Computed values

α-cristobalite SiO2(101) surface with 4.9 single silanol groups per nm², band of the C-C stretch of CH3 bonded to C (mixed with the rock of CH3 bonded to C; skeletal bend at C bonded to three C and N; the highest in wavenumber of 3 such; 4 modes per cell) at the reacting site after the step O-H* + Mo(NtBu)2(NMe2)2 → O-Mo(NtBu)2(NMe2)* + HNMe2, cell area 1.6 nm² by PBEsol (remark: not checked against measurements; the product may have lower forms; rough, from few k-points) => infrared intensity per cell, sum of the two in-plane polarizations 82 km/mol
amorphous Si3N4 with 4.3 NH2/nm² and 4.3 NH/nm², band of the Si-N stretch of NH bonded to Hf and two Si (one mode per cell) at the reacting site after the step N-H* + Hf(NMe2)4 → N-Hf(NMe2)3* + HNMe2, cell area 1.2 nm² by r2SCAN+rVV10 (remark: not checked against measurements; one small patch, and a learned potential made the glass; the product may have lower forms) => IR intensity per cell with the field normal to the surface 7.1 km/mol
amorphous InGaZnO4 with 6.9 OH/nm², band of the bend of OH bonded to Ga and W (mixed with the symmetric Ga-O stretch of OH bonded to Ga and W; the 2nd highest in wavenumber of 3 such; one mode per cell) at the reacting site after the step O-WF5* + H2O → O-WF4(OH)* + HF (earlier: WF6 binds at O-H and loses F as HF), cell area 1.2 nm² by PBEsol (remark: not checked against measurements; one small patch, and a learned potential made the glass; the product may have lower forms) => IR intensity per cell with the field normal to the surface 4.9 km/mol
Si(100)-(2×1) with the dangling bond of each dimer atom saturated by H, band of the antisymmetric deformation of CH3 bonded to N (8 modes per cell) at the reacting site after the step Si-H* + HfCp(NMe2)3 → Si-Hf(C5H5)(NMe2)2* + HNMe2, cell area 1.2 nm² by r2SCAN+rVV10 (remark: not checked against measurements; the product may have lower forms) => IR intensity per cell with the field normal to the surface 6.5 km/mol